First-principles data

We ran MACE-MPA-0+D3(BJ) (machine-learned potential) on monoclinic Bi₃SbTe₆ (space group #6) and found that its volume is 33 Å^3/atom.
When orthorhombic PtNiCu₂ (space group #25) is calculated with DFT (PBEsol) (remark: without LO-TO splitting), the highest optical phonon frequency at Γ is 250 cm⁻¹.
When orthorhombic ZrTi₃O₈ (space group #21) is calculated with DFT (PBE), the a-axis lattice constant is 5.447 Å, the lattice constant b is 10.01 Å and the length of lattice vector c is 5.455 Å.
When the Cl_S defect in trigonal Al₄Se₃S (space group #156) (sublattice concentration 1/4) is calculated with DFT-LDA (remark: doubtful: it includes the strain energy of another functional's geometry), the substitutional energy is 0.7 eV.
When a thin film exposing the (10-10) face of niobium subcarbide (Nb₂C) (approx. thickness 8 Å, W instead of the outermost Nb) is calculated with DFT (PBE), the DOS within ~0.2 eV of EF is 0.749 states/eV per atom.
When Fe2P-type palladium silicide is calculated with revPBE, the DOS within ~0.2 eV of EF is 0.196 states/eV per atom.
We ran r2SCAN meta-GGA on the Vac_Sr⁰ defect in orthorhombic strontium hafnate (space group #62) (40-atom supercell) and found that its total magnetization of the cell is 2 μB and its largest local spin magnetic moment μ_spin is 0.186 μB.
We ran DFT (PBEsol) on a (0 1 0)-oriented surface of C54-titanium disilicide (10.2 Å thick film) and found that its vacuum work function is 4.6 eV. As measured, TiSi2 (Fddd) has a work function of 3.95 eV.
When the (11-20) surface of CdZnSSe (space group P3m1) (8.2 Å film) is calculated with PBEsol+D3(BJ), the CBM depth below vacuum is 4.2 eV.
When a freestanding sheet of 1T-PtSSe (3L) is calculated with LDA (VWN) (remark: doubtful), the DOS within ~0.2 eV of EF is 0.149 states/eV per atom.
We ran DFT (PBE) on orthorhombic B₄AlAs₅ (space group #44) and found that its calculated density is 4.717 g/cc, its average nearest-neighbor distance ⟨dNN⟩ is 2.130 Å, its a-axis lattice constant is 3.510 Å, its lattice constant b is 17.78 Å, its length of lattice vector c is 5.020 Å and its average distance from As to its 3 nearest neighbors is 2.132 Å.
We ran r2SCAN meta-GGA on rhombohedral Mg₂Hg₂S₃Se (space group #160) and found that its computed minimum vertical band gap is 1.000 eV.
We ran PBE+D3(BJ) on a freestanding sheet of monoclinic Bi₂InSbTe₆ (space group #8) (1L) and found that its cleaving energy is 0.5 J/m2.
We ran rev-vdW-DF2 on a freestanding sheet of orthorhombic SnGeS₂ (space group #26) (5L) (remark: doubtful) and found that its ionization potential is 3.5 eV.
When a (0 0 1)-oriented surface of rutile hafnia (9.6 Å thick film) is calculated with RPBE, the ionization potential is 5.6 eV.
We ran r2SCAN meta-GGA on monoclinic In₇AlAs₆Sb₂ (space group #6) and found that its a-axis lattice constant is 7.570 Å, its lattice constant b is 4.357 Å and its length of lattice vector c is 14.48 Å.
We ran DFT (PBEsol) on the (11-20) surface of B2NP (space group P3m1) (8.7 Å film) (remark: doubtful: it includes the strain energy of another functional's geometry) and found that its surface energy γ is 0.1 J/m2.
We ran DFT-LDA on rhombohedral InGaNAs (space group #160) and found that its DOS within ~0.2 eV of EF is 0.103 states/eV per atom.
When the Vac_Bi⁰ defect (site 2 of 3) in orthorhombic Bi₄O₄Cl₃Br (space group #38) (24-atom supercell) is calculated with DFT (PBE), the mean outward relaxation of the nearest neighbours around the defect is 0.224 Å and the greatest distance moved by any host atom is 0.332 Å.
We ran PBE+D3(BJ) on Bi substituting for Ge in β-Ge3N4 (space group P63/m) (1 in 12) and found that its computed ε(lowest unoccupied) − ε(highest occupied) is 0.000 eV.
When the Si_Sc⁰ defect in thortveitite-type scandium disilicate (33-atom supercell) is calculated with DFT (PBE), the mean outward relaxation of the nearest neighbours around the defect is -0.319 Å and the greatest distance moved by any host atom is 0.727 Å.
When triclinic InGa₇As₇Se (space group #1) (small pair separation) is calculated with DFT (PBEsol), the energy change ΔE on forming the pair from isolated defects is 0.108 eV.
We ran PBEsol+D3 on a (0 0 1)-oriented surface of NaCl-type gallium(III) nitride (10.6 Å thick film) (remark: doubtful: it includes the strain energy of another functional's geometry) and found that its surface energy γ is 1.4 J/m2.
We ran DFT (PBE) on the (110) surface of TiVMnFe (space group P4mm) (8.1 Å film) (remark: doubtful) and found that its computed E_gap is 0.0 eV.